Simulation summary

Calculations on Cu2SrS2 [I4/mmm, tetragonal] with DFT-PBEsol yield a lattice constant a of 3.734 Å, a lattice parameter c of 12.28 Å, a ρ_calc of 5.410 g/cm3, an average nearest-neighbour interatomic distance of 2.512 Å and a shortest interatomic contact of 2.367 Å.